Relaxed structures from a DFT study of Cl on C's site at the Si core of the Frank partial of vacancy type in SiC (P63mc)

They can include metastable forms and reference structures, such as a clean host or a free molecule. Learned potentials proposed many of the starting structures, and made any amorphous part.

The defect in the dipole's cell (C359ClSi360, net moment 1 μB), relaxed in r2SCAN:
720
Lattice="15.9459 -19.0004 0.0069 16.0182 19.0004 0.1043 0 0 12.3107" pbc="T T T"
Si 19.473 -8.432 0.046
C 14.196 -6.484 0.046
C 21.252 -8.997 0.051
Si 24.79 -8.062 0.066
C 19.48 -6.546 0.064
Si 15.982 -5.926 0.061
Si 21.232 -5.864 0.068
C 16.029 -4.058 0.09
C 21.249 -4 0.082
C 10.709 -3.705 0.062
Si 17.793 -3.435 0.092
Si 12.549 -3.334 0.093
C 17.868 -1.564 0.118
Si 16.129 -0.934 0.134
Si 21.338 -0.899 0.109
Si 19.504 1.549 0.147
C 8.989 2.863 0.115
C 14.288 3.408 0.146
C 19.479 3.423 0.12
Si 10.733 3.741 0.145
Si 21.239 3.985 0.111
Si 16.028 4.052 0.13
C 10.688 5.6 0.11
Si 7.121 5.744 0.065
C 16.009 5.927 0.109
C 21.272 5.852 0.093
Si 12.458 6.366 0.11
Si 17.771 6.565 0.1
C 7.128 7.651 0.064
C 12.468 8.244 0.093
C 17.77 8.459 0.085
Si 10.659 8.667 0.085
Si 15.996 9.065 0.086
C 10.66 10.549 0.069
C 12.69 -1.51 0.17
Si 10.98 -0.87 0.223
C 16.111 0.93 0.155
C 21.213 0.92 0.169
Si 14.381 1.548 0.183
C 11.04 0.918 0.281
Si 9.223 1.023 0.39
Si 6.364 0.231 1.226
C 7.999 -3.317 1.407
Si 4.464 -2.304 1.425
C 4.504 -0.355 1.356
Si 0.839 0.341 1.443
C 16.808 -16.734 1.495
C 18.628 -14.191 1.525
C 13.236 -14.028 1.517
Si 15.039 -13.477 1.523
Si 20.414 -13.514 1.55
C 15.044 -11.562 1.546
C 9.73 -11.09 1.526
Si 13.288 -10.813 1.541
C 7.945 -8.383 1.505
Si 11.514 -8.141 1.541
C 6.165 -5.673 1.48
Si 7.971 -5.222 1.464
C 2.633 -2.904 1.457
C 25.212 0.491 1.547
C 6.354 2.286 1.481
Si 2.684 2.89 1.482
C 20.405 -11.585 1.575
Si 18.612 -10.99 1.563
C 18.599 -9.093 1.58
C 13.267 -8.924 1.555
C 23.922 -8.756 1.605
Si 16.83 -8.452 1.575
Si 22.115 -8.308 1.595
C 16.844 -6.565 1.597
C 22.114 -6.44 1.606
C 11.52 -6.26 1.556
Si 18.609 -5.934 1.605
Si 13.34 -5.828 1.587
Si 23.857 -5.716 1.608
C 18.644 -4.064 1.626
C 13.397 -3.98 1.628
C 23.838 -3.895 1.606
Si 15.182 -3.415 1.635
Si 20.392 -3.401 1.626
Si 9.818 -3.01 1.604
Si 25.479 -2.979 1.611
C 29.127 -2.997 1.614
C 20.484 -1.545 1.647
Si 24.203 -1.082 1.594
C 30.936 -0.325 1.615
C 27.357 2.564 1.615
Si 29.195 3.049 1.613
Si 8.041 3.306 1.629
C 22.081 3.363 1.648
Si 23.864 3.8 1.607
C 8.031 5.216 1.616
C 23.93 5.652 1.611
C 18.638 5.93 1.641
Si 25.746 6.014 1.62
Si 9.777 6.091 1.642
Si 15.127 6.528 1.646
Si 20.415 6.504 1.632
C 9.796 7.974 1.627
Si 7.981 8.367 1.607
C 15.125 8.415 1.629
C 20.417 8.39 1.619
Si 23.991 8.727 1.616
Si 13.331 8.924 1.629
Si 18.657 9.072 1.621
C 13.321 10.825 1.614
C 18.643 10.973 1.607
Si 11.509 11.269 1.612
Si 22.203 11.416 1.604
Si 16.862 11.623 1.608
C 11.493 13.182 1.604
C 16.843 13.549 1.594
Si 13.231 14.002 1.616
Si 18.644 14.17 1.584
Si 14.994 16.738 1.579
C 15.275 -1.553 1.674
Si 13.549 -0.915 1.705
Si 18.724 -0.933 1.658
C 13.561 0.926 1.735
C 18.666 0.928 1.686
Si 22.152 1.499 1.707
Si 16.941 1.56 1.692
C 11.676 3.319 1.696
C 16.887 3.438 1.671
Si 13.408 3.985 1.682
Si 18.636 4.052 1.659
C 13.371 5.837 1.653
C 9.95 -1.179 1.792
Si 11.825 1.505 1.794
Si 26.989 0.721 1.88
C 8.765 -0.07 2.04
C 7.286 -0.561 2.611
Si 7.184 -2.51 2.902
Si 3.584 0.308 2.93
C 14.05 -16.684 3.028
Si 15.889 -16.085 3.033
Si 8.847 -7.845 3.044
C 8.833 -5.946 3.021
Si 5.315 -4.947 3.012
C 5.348 -3.003 2.974
C 1.742 -0.322 2.976
C 3.598 2.24 3.009
Si 5.413 2.909 3.03
C 15.918 -14.164 3.057
Si 17.719 -13.55 3.067
Si 12.385 -13.281 3.062
C 17.72 -11.632 3.095
C 12.387 -11.372 3.077
Si 15.945 -10.963 3.09
Si 21.265 -10.885 3.122
Si 10.636 -10.56 3.067
C 15.937 -9.069 3.108
C 21.252 -8.997 3.129
C 10.601 -8.67 3.074
Si 14.179 -8.36 3.101
Si 19.473 -8.432 3.124
Si 24.795 -8.049 3.145
C 14.196 -6.484 3.123
C 19.48 -6.546 3.142
C 24.797 -6.176 3.143
Si 15.982 -5.926 3.139
Si 21.233 -5.864 3.147
Si 10.662 -5.568 3.094
Si 26.514 -5.281 3.148
C 10.709 -3.705 3.139
Si 22.984 -3.314 3.149
C 26.486 -3.346 3.14
Si 28.142 -2.353 3.136
C 23.152 -1.424 3.141
C 28.072 -0.248 3.116
Si 29.971 0.369 3.12
Si 24.397 1.288 3.101
C 24.697 3.118 3.137
C 5.387 4.872 3.081
Si 7.12 5.744 3.143
C 7.127 7.651 3.143
C 21.304 10.848 3.145
Si 19.54 11.584 3.144
C 19.529 13.506 3.126
Si 15.937 14.178 3.134
C 15.907 16.111 3.117
Si 17.739 16.752 3.099
C 16.029 -4.058 3.168
C 21.25 -4.001 3.16
Si 17.793 -3.435 3.17
Si 12.549 -3.334 3.171
C 17.868 -1.565 3.196
C 12.69 -1.51 3.247
Si 16.13 -0.934 3.213
Si 21.346 -0.9 3.186
C 16.111 0.93 3.235
C 21.235 0.921 3.241
Si 19.517 1.547 3.223
C 8.989 2.863 3.193
C 14.289 3.408 3.224
C 19.482 3.421 3.198
Si 26.519 3.372 3.172
Si 10.733 3.742 3.224
Si 21.243 3.981 3.188
Si 16.029 4.053 3.209
C 26.603 5.276 3.162
C 10.688 5.601 3.188
C 21.273 5.849 3.172
C 16.009 5.927 3.187
Si 23.07 6.332 3.154
Si 12.458 6.367 3.189
Si 17.771 6.566 3.179
C 12.467 8.245 3.171
C 23.075 8.209 3.154
C 17.769 8.46 3.163
Si 10.658 8.67 3.165
Si 21.32 8.955 3.156
Si 15.995 9.067 3.165
C 10.66 10.551 3.15
C 15.978 10.972 3.15
Si 14.18 11.527 3.155
C 14.157 13.468 3.15
Si 10.98 -0.87 3.301
Si 14.382 1.548 3.262
C 11.04 0.918 3.358
Si 9.222 1.023 3.469
Si 6.362 0.23 4.304
C 4.502 -0.357 4.434
Si 7.971 -5.222 4.542
C 7.999 -3.317 4.485
C 2.63 -2.902 4.534
Si 4.462 -2.305 4.504
Si 0.8 0.328 4.522
C 16.789 -16.75 4.562
C 18.621 -14.198 4.602
C 13.237 -14.027 4.593
Si 15.035 -13.479 4.601
Si 20.41 -13.517 4.627
C 15.045 -11.563 4.624
C 9.73 -11.084 4.604
Si 18.609 -10.993 4.641
Si 13.288 -10.812 4.62
C 13.267 -8.923 4.634
C 7.945 -8.381 4.583
Si 11.514 -8.14 4.618
C 11.52 -6.26 4.633
C 6.165 -5.673 4.558
C 30.899 -0.302 4.649
C 25.291 0.467 4.608
C 6.354 2.285 4.559
Si 2.672 2.881 4.554
C 20.402 -11.588 4.652
C 18.598 -9.095 4.657
C 23.924 -8.751 4.681
Si 16.83 -8.452 4.653
Si 22.117 -8.306 4.673
C 16.844 -6.565 4.675
C 22.117 -6.439 4.683
Si 18.609 -5.934 4.683
Si 13.34 -5.828 4.664
Si 23.862 -5.711 4.684
C 18.645 -4.063 4.704
C 13.397 -3.98 4.705
C 23.842 -3.893 4.684
Si 15.182 -3.416 4.712
Si 20.394 -3.4 4.703
Si 9.818 -3.01 4.682
Si 25.484 -2.965 4.685
C 29.109 -2.934 4.666
C 20.487 -1.544 4.724
Si 24.22 -1.076 4.67
Si 18.728 -0.933 4.735
Si 27.181 0.55 4.682
C 27.37 2.543 4.679
Si 29.19 3.041 4.681
Si 8.04 3.306 4.707
C 16.889 3.438 4.748
C 22.088 3.359 4.726
Si 23.868 3.808 4.685
Si 18.638 4.051 4.736
C 8.03 5.216 4.694
C 23.93 5.658 4.69
C 13.371 5.837 4.731
C 18.638 5.93 4.719
Si 25.747 6.022 4.701
Si 9.777 6.091 4.72
Si 15.126 6.53 4.724
Si 20.414 6.504 4.709
C 9.795 7.975 4.705
Si 7.981 8.37 4.684
C 15.123 8.418 4.707
C 20.417 8.391 4.697
Si 23.991 8.729 4.694
Si 13.329 8.93 4.707
Si 18.656 9.073 4.699
C 13.318 10.831 4.692
C 18.643 10.974 4.685
Si 11.509 11.289 4.686
Si 22.203 11.417 4.682
Si 16.861 11.627 4.686
C 11.494 13.208 4.677
C 16.844 13.552 4.673
Si 13.214 14.077 4.676
Si 18.643 14.172 4.662
Si 14.974 16.758 4.653
C 15.274 -1.553 4.752
Si 13.549 -0.915 4.783
C 13.561 0.926 4.813
C 18.676 0.928 4.762
Si 22.182 1.495 4.786
Si 16.947 1.56 4.769
C 11.677 3.319 4.773
Si 13.408 3.985 4.76
C 9.95 -1.179 4.87
Si 11.825 1.505 4.871
C 8.765 -0.07 5.117
C 7.286 -0.561 5.688
Si 7.184 -2.51 5.98
C 1.723 -0.324 6.049
Si 3.573 0.306 6.004
C 14.047 -16.685 6.107
Si 15.88 -16.093 6.107
C 15.917 -14.168 6.135
Si 17.717 -13.552 6.145
Si 12.382 -13.284 6.136
Si 10.637 -10.557 6.145
Si 8.847 -7.844 6.122
C 8.833 -5.946 6.099
Si 5.315 -4.948 6.089
C 5.348 -3.003 6.051
Si 24.459 1.273 6.111
C 3.591 2.238 6.084
Si 5.409 2.908 6.106
C 17.719 -11.634 6.173
C 12.386 -11.373 6.154
Si 15.945 -10.963 6.168
Si 21.265 -10.885 6.199
C 15.936 -9.07 6.186
C 21.252 -8.997 6.206
C 10.602 -8.668 6.152
Si 14.179 -8.36 6.179
Si 19.473 -8.432 6.201
Si 24.797 -8.044 6.221
C 14.196 -6.484 6.201
C 19.48 -6.546 6.219
C 24.8 -6.173 6.221
Si 15.982 -5.926 6.216
Si 21.234 -5.864 6.223
Si 10.662 -5.568 6.172
Si 26.516 -5.268 6.222
C 16.03 -4.058 6.246
C 21.251 -4.001 6.237
C 10.709 -3.705 6.217
Si 17.794 -3.434 6.247
Si 12.549 -3.334 6.248
Si 22.986 -3.313 6.223
C 26.491 -3.336 6.219
Si 28.155 -2.333 6.208
C 23.152 -1.424 6.217
C 28.085 -0.266 6.19
Si 29.973 0.362 6.193
C 24.702 3.111 6.208
Si 26.533 3.347 6.216
C 5.385 4.871 6.158
C 26.603 5.267 6.233
Si 7.119 5.744 6.22
C 21.273 5.849 6.248
Si 23.069 6.335 6.23
C 7.126 7.652 6.219
C 12.466 8.246 6.248
C 23.074 8.211 6.232
C 17.768 8.462 6.24
Si 10.658 8.674 6.24
Si 21.32 8.956 6.233
Si 15.992 9.071 6.242
C 10.662 10.557 6.224
C 21.304 10.848 6.223
C 15.974 10.977 6.227
Si 14.175 11.543 6.225
Si 19.54 11.584 6.221
C 14.147 13.491 6.213
C 19.53 13.506 6.203
Si 15.93 14.186 6.208
C 15.901 16.118 6.193
Si 17.731 16.752 6.175
C 17.87 -1.564 6.273
C 12.69 -1.51 6.325
Si 16.131 -0.934 6.29
Si 21.35 -0.902 6.264
C 16.114 0.929 6.311
C 21.252 0.921 6.32
Si 14.383 1.548 6.339
Si 19.526 1.547 6.3
C 8.989 2.863 6.271
C 14.289 3.408 6.301
C 19.484 3.421 6.275
Si 10.734 3.742 6.301
Si 21.244 3.98 6.263
Si 16.029 4.053 6.285
C 10.688 5.6 6.265
C 16.009 5.928 6.264
Si 12.457 6.367 6.266
Si 17.77 6.567 6.256
Si 10.98 -0.87 6.379
C 11.04 0.918 6.436
Si 9.223 1.022 6.546
Si 6.363 0.23 7.378
C 4.502 -0.357 7.505
C 16.789 -16.75 7.638
C 6.165 -5.673 7.635
Si 7.971 -5.222 7.62
C 7.999 -3.317 7.562
C 2.63 -2.903 7.609
Si 4.462 -2.305 7.579
Si 0.8 0.328 7.601
C 6.354 2.285 7.634
Si 2.672 2.881 7.632
C 18.621 -14.198 7.68
C 13.237 -14.027 7.67
Si 15.035 -13.479 7.677
Si 20.41 -13.517 7.705
C 15.044 -11.563 7.701
C 20.402 -11.588 7.73
C 9.73 -11.084 7.68
Si 18.609 -10.993 7.718
Si 13.288 -10.813 7.696
C 18.598 -9.095 7.734
C 13.267 -8.923 7.711
Si 16.83 -8.453 7.73
C 7.945 -8.381 7.661
Si 22.117 -8.306 7.749
Si 11.514 -8.14 7.697
C 11.52 -6.26 7.711
Si 13.34 -5.828 7.742
Si 24.22 -1.08 7.74
C 30.899 -0.303 7.73
C 25.281 0.471 7.667
Si 27.177 0.553 7.683
C 27.369 2.543 7.744
Si 29.189 3.041 7.75
Si 23.867 3.808 7.75
C 16.844 13.552 7.746
Si 13.214 14.077 7.748
Si 18.643 14.172 7.737
Si 14.974 16.758 7.734
C 23.924 -8.751 7.757
C 16.844 -6.565 7.752
C 22.117 -6.439 7.76
Si 18.609 -5.934 7.76
Si 23.862 -5.712 7.759
C 18.645 -4.063 7.781
C 13.397 -3.98 7.783
C 23.842 -3.894 7.762
Si 15.182 -3.416 7.79
Si 20.394 -3.4 7.78
Si 9.818 -3.01 7.759
Si 25.485 -2.967 7.757
C 29.109 -2.934 7.753
C 15.274 -1.553 7.828
C 20.488 -1.543 7.802
Si 18.728 -0.933 7.812
C 18.678 0.928 7.838
Si 16.948 1.56 7.844
Si 8.041 3.306 7.784
C 16.889 3.438 7.825
C 22.086 3.362 7.804
Si 13.408 3.985 7.836
Si 18.638 4.051 7.813
C 8.03 5.216 7.771
C 23.93 5.658 7.762
C 13.371 5.837 7.807
C 18.638 5.93 7.795
Si 25.747 6.022 7.768
Si 9.777 6.091 7.796
Si 15.126 6.53 7.8
Si 20.414 6.504 7.786
C 9.795 7.975 7.78
Si 7.981 8.37 7.76
C 15.123 8.418 7.784
C 20.417 8.39 7.774
Si 23.991 8.729 7.771
Si 13.329 8.93 7.782
Si 18.656 9.073 7.775
C 13.317 10.831 7.764
C 18.643 10.974 7.762
Si 11.509 11.289 7.76
Si 22.203 11.416 7.759
Si 16.861 11.627 7.761
C 11.494 13.208 7.753
C 9.949 -1.179 7.947
Si 13.549 -0.915 7.86
C 13.561 0.926 7.889
Si 11.825 1.505 7.948
Si 22.166 1.502 7.883
C 11.677 3.319 7.85
C 8.764 -0.07 8.195
C 7.285 -0.561 8.765
C 5.348 -3.003 9.128
Si 7.183 -2.51 9.057
C 1.743 -0.322 9.119
Si 3.585 0.308 9.076
Si 24.405 1.292 9.133
C 14.049 -16.684 9.185
Si 15.889 -16.085 9.18
C 15.918 -14.165 9.212
Si 17.719 -13.55 9.223
Si 12.384 -13.281 9.21
C 12.387 -11.372 9.232
Si 15.945 -10.963 9.245
Si 10.636 -10.56 9.222
C 10.601 -8.67 9.23
Si 8.847 -7.845 9.2
C 8.833 -5.946 9.177
Si 10.661 -5.568 9.25
Si 5.315 -4.948 9.167
C 3.599 2.239 9.159
Si 5.413 2.909 9.183
C 5.387 4.872 9.235
C 17.72 -11.633 9.251
Si 21.265 -10.885 9.276
C 15.937 -9.07 9.263
C 21.252 -8.997 9.283
Si 14.179 -8.36 9.257
Si 19.473 -8.432 9.278
Si 24.795 -8.049 9.298
C 14.196 -6.484 9.279
C 19.48 -6.546 9.296
C 24.797 -6.176 9.299
Si 15.982 -5.926 9.294
Si 21.232 -5.864 9.3
Si 26.514 -5.282 9.296
C 16.029 -4.058 9.323
C 21.25 -4.001 9.315
C 10.709 -3.705 9.295
Si 17.793 -3.435 9.324
Si 12.549 -3.334 9.326
Si 22.984 -3.315 9.297
C 26.486 -3.347 9.299
Si 28.141 -2.353 9.282
C 17.869 -1.564 9.35
C 23.151 -1.425 9.293
Si 21.346 -0.902 9.343
C 28.066 -0.246 9.261
Si 29.97 0.371 9.265
C 8.989 2.863 9.348
C 24.694 3.117 9.278
Si 26.518 3.374 9.262
Si 21.242 3.983 9.342
C 26.602 5.276 9.305
C 10.688 5.601 9.342
Si 7.12 5.744 9.297
C 16.009 5.927 9.341
C 21.273 5.851 9.325
Si 23.07 6.332 9.307
Si 12.458 6.367 9.343
Si 17.771 6.566 9.333
C 7.127 7.651 9.296
C 12.467 8.245 9.325
C 23.075 8.209 9.309
C 17.769 8.46 9.317
Si 10.658 8.669 9.316
Si 21.32 8.955 9.31
Si 15.995 9.067 9.319
C 10.66 10.551 9.298
C 21.304 10.848 9.3
C 15.978 10.972 9.303
Si 14.18 11.527 9.295
Si 19.54 11.583 9.298
C 14.157 13.468 9.277
C 19.529 13.505 9.28
Si 15.937 14.178 9.282
C 15.907 16.111 9.269
Si 17.739 16.751 9.251
C 12.69 -1.51 9.402
Si 16.13 -0.934 9.366
C 16.112 0.93 9.386
C 21.24 0.921 9.405
Si 14.382 1.548 9.415
Si 19.518 1.548 9.381
C 14.289 3.408 9.378
C 19.482 3.422 9.353
Si 10.733 3.742 9.378
Si 16.029 4.053 9.362
Si 10.98 -0.87 9.456
C 11.04 0.918 9.513
Si 9.222 1.023 9.623
Si 6.364 0.231 10.456
Si 26.986 0.725 10.488
C 7.999 -3.317 10.64
C 4.504 -0.356 10.583
C 16.808 -16.735 10.705
C 13.235 -14.028 10.747
C 7.945 -8.383 10.738
C 6.165 -5.673 10.713
Si 7.971 -5.222 10.698
C 2.632 -2.905 10.686
Si 4.464 -2.305 10.657
Si 0.841 0.339 10.676
C 25.197 0.493 10.731
C 6.354 2.286 10.713
Si 2.685 2.889 10.705
C 18.628 -14.192 10.758
Si 15.038 -13.477 10.755
Si 20.414 -13.514 10.782
C 15.044 -11.563 10.779
C 20.405 -11.586 10.807
C 9.73 -11.09 10.759
Si 18.612 -10.99 10.795
Si 13.287 -10.813 10.775
C 18.599 -9.093 10.811
C 13.267 -8.924 10.789
C 23.922 -8.756 10.834
Si 16.83 -8.452 10.808
Si 22.116 -8.308 10.826
Si 11.514 -8.141 10.774
C 16.844 -6.565 10.83
C 22.114 -6.44 10.838
C 11.52 -6.26 10.789
Si 18.609 -5.934 10.838
Si 13.34 -5.828 10.82
Si 23.857 -5.716 10.835
C 23.838 -3.895 10.84
Si 9.818 -3.01 10.837
Si 25.481 -2.98 10.831
C 29.126 -2.994 10.806
Si 24.202 -1.086 10.819
C 30.938 -0.322 10.765
C 27.355 2.562 10.808
Si 29.194 3.048 10.818
Si 23.863 3.8 10.831
C 8.031 5.216 10.848
C 23.929 5.652 10.842
Si 7.981 8.367 10.837
Si 23.991 8.727 10.849
C 13.321 10.825 10.842
C 18.643 10.973 10.84
Si 11.509 11.269 10.834
Si 22.203 11.416 10.837
Si 16.862 11.623 10.839
C 11.493 13.182 10.827
C 16.843 13.549 10.825
Si 13.23 14.002 10.809
Si 18.643 14.17 10.815
Si 14.993 16.738 10.809
C 18.644 -4.063 10.859
C 13.397 -3.98 10.861
Si 15.182 -3.415 10.867
Si 20.392 -3.401 10.857
C 15.274 -1.553 10.906
C 20.484 -1.545 10.878
Si 13.549 -0.915 10.938
Si 18.724 -0.933 10.89
C 18.667 0.928 10.914
Si 16.942 1.56 10.921
Si 8.041 3.306 10.862
C 11.677 3.319 10.928
C 16.887 3.438 10.902
C 22.08 3.364 10.883
Si 13.408 3.985 10.914
Si 18.636 4.052 10.891
C 13.371 5.837 10.885
C 18.638 5.931 10.873
Si 25.746 6.015 10.85
Si 9.777 6.09 10.874
Si 15.127 6.528 10.878
Si 20.414 6.505 10.864
C 9.796 7.974 10.858
C 15.125 8.415 10.861
C 20.417 8.39 10.852
Si 13.331 8.924 10.86
Si 18.657 9.072 10.853
C 9.949 -1.179 11.025
C 13.561 0.926 10.966
Si 11.825 1.505 11.026
Si 22.147 1.503 10.973
C 8.765 -0.07 11.272
C 7.285 -0.561 11.843
Si 7.184 -2.51 12.135
Si 5.315 -4.948 12.245
C 5.348 -3.003 12.206
C 1.752 -0.33 12.203
Si 3.59 0.306 12.159
C 3.597 2.241 12.239
C 14.066 -16.624 12.262
Si 15.924 -16.068 12.262
C 15.932 -14.149 12.29
Si 17.728 -13.54 12.301
Si 12.381 -13.288 12.291
C 17.724 -11.626 12.328
C 12.385 -11.377 12.309
Si 15.946 -10.962 12.323
Si 10.636 -10.561 12.3
C 15.937 -9.069 12.341
C 10.601 -8.671 12.307
Si 14.179 -8.36 12.334
Si 8.847 -7.846 12.277
C 8.833 -5.947 12.254
Si 10.661 -5.568 12.327
Cl 27.94 -0.403 12.343
Si 30.553 0.559 12.349
Si 24.382 1.289 12.28
Si 5.413 2.91 12.262
C 5.388 4.873 12.314
C 15.91 16.11 12.348
Si 17.748 16.749 12.33
Si 21.266 -10.884 12.354
C 24.784 -6.195 12.377
Si 26.495 -5.351 12.378
C 26.46 -3.433 12.376
Si 22.981 -3.311 12.379
Si 28.189 -2.814 12.367
C 23.146 -1.416 12.373
C 24.689 3.11 12.364
Si 26.509 3.347 12.373
C 26.602 5.258 12.388
Si 23.07 6.33 12.386
C 23.075 8.207 12.387
Si 21.32 8.954 12.389
C 21.304 10.847 12.378
C 15.979 10.969 12.382
Si 14.181 11.519 12.381
Si 19.54 11.583 12.376
C 14.154 13.463 12.369
C 19.529 13.505 12.358
Si 15.937 14.172 12.363
